Calculated properties

(210)-oriented Ag2O4Sr surface (No. 131) by r²SCAN (remark: may be polar) => surface energy 1.32 J/m²
(010)-oriented SV surface (No. 194) by r²SCAN => surface energy 1.22 J/m²
(10-12)-oriented Ca5Sb3 surface (No. 193) by r²SCAN => surface energy 0.56 J/m²
(100)-oriented Ga2Nb5O10 surface (No. 38) by r²SCAN => surface energy 0.14 J/m²
(118)-oriented In2Zr surface (No. 141) by r²SCAN => surface energy 1.06 J/m²
(210)-oriented BCaO4Y surface (No. 62) by r²SCAN => surface energy 0.74 J/m²
(100)-oriented Lu5MgO18Sc5Si surface (No. 8) by r²SCAN => surface energy 1.13 J/m²
(0001)-oriented Ge2MoN5Ta surface (No. 187) by r²SCAN => surface energy 0.05 J/m²
(100)-oriented Al2S5Sr2 surface (No. 15) by r²SCAN => surface energy 0.38 J/m²
(150)-oriented Al3La surface (No. 63) by r²SCAN => surface energy 1.04 J/m²
(0001)-oriented C2Pt2Re2W surface (No. 194) by r²SCAN => surface energy 1.76 J/m²
(40-3)-oriented ClI2Y2 surface (No. 12) by r2SCAN+rVV10 (remark: perhaps lowered by a distortion) => surface energy 0.18 J/m²
(110)-oriented BeLiPt2 surface (No. 225) by r²SCAN => surface energy 1.79 J/m²
(11-22)-oriented BHf5Ir3 surface (No. 193) by GGA-PBEsol => surface energy 2.02 J/m²
(10-14)-oriented KPrSe2 surface (No. 166) by r2SCAN+rVV10 => surface energy 0.48 J/m²
(211)-oriented CuGaPt6 surface (No. 225) by r²SCAN => surface energy 1.77 J/m²